{"formula": "ZnO (P63mc) with Mo on 2.78% of the Zn sites (1.2×10²¹ cm⁻³)", "case": "periodic array of neutral dopants, at the undoped r2SCAN lattice, site symmetry 3m, no spin-orbit coupling", "xc": "r2SCAN", "remark": "not checked against measurements", "mean energy of the lowest majority-spin Mo d level in the conduction band (above the valence band edge) [eV]": 3.05, "bottom of the lowest majority-spin Mo d level in the conduction band (above the valence band edge) [eV]": 2.83, "top of the lowest majority-spin Mo d level in the conduction band (above the valence band edge) [eV]": 3.23, "occupancy of the lowest majority-spin Mo d level in the conduction band [%]": 1.0, "share on Mo of the lowest majority-spin Mo d level in the conduction band [%]": 50}